Simulation summary

Task: estimate the DFT (r2SCAN) result for Cu3Hf [#59].
Answer: shear modulus 44 GPa and elastic modulus (E) 120 GPa

Task: estimate the DFT (LDA) result for AsI2Th2 [#166].
Answer: shear modulus 12 GPa and elastic modulus (E) 33 GPa

Task: estimate the DFT (r2SCAN) result for Mg2O4Sn [#55].
Answer: shear modulus 90 GPa and elastic modulus (E) 225 GPa

Task: estimate the DFT (r2SCAN) result for Cu4GdMn [#216].
Answer: shear modulus 44 GPa and elastic modulus (E) 117 GPa

Task: estimate the DFT (r2SCAN) result for BaHo2NiO5 [#71].
Answer: shear modulus 79 GPa and elastic modulus (E) 202 GPa

Q: What does DFT (r2SCAN) give for HfPdZr2 [#99]?
A: The shear modulus is 46 GPa and the elastic modulus (E) is 123 GPa.

Q: What does DFT (r2SCAN) give for CrPt2 [#71]?
A: The shear modulus is 95 GPa and the elastic modulus (E) is 249 GPa.

Q: What does DFT (r2SCAN) give for CuHfNb2 [#131]?
A: The shear modulus is 68 GPa and the elastic modulus (E) is 179 GPa.

Task: estimate the DFT (r2SCAN) result for BaKMoO6Y [#216].
Answer: shear modulus 80 GPa and elastic modulus (E) 202 GPa

Task: estimate the DFT (r2SCAN) result for VRuRh5Ir [Immm].
Answer: shear modulus 183 GPa and elastic modulus (E) 455 GPa

Q: What does r2SCAN+rVV10 give for SnTaTe2 [P-6m2]?
A: The shear modulus is 19 GPa and the elastic modulus (E) is 51 GPa.

Q: What does DFT (r2SCAN) give for Ga3N6Na [#31]?
A: The shear modulus is 37 GPa and the elastic modulus (E) is 97 GPa.

Task: estimate the r2SCAN+rVV10 result for Ga2Te5 [#36].
Answer: shear modulus 13 GPa and elastic modulus (E) 31 GPa

Q: What does DFT (r2SCAN) give for AlRe2Ti [#225]?
A: The shear modulus is 61 GPa and the elastic modulus (E) is 169 GPa.

Q: What does DFT (r2SCAN) give for HRb [#194]?
A: The shear modulus is 8 GPa and the elastic modulus (E) is 20 GPa.

Task: estimate the DFT (r2SCAN) result for B6IrW2 [#63].
Answer: shear modulus 253 GPa and elastic modulus (E) 601 GPa